Calculated properties

We ran PW91 on TiSnY₂O₆ (R32, #155) and found that its volume is 15.0 Å³/atom.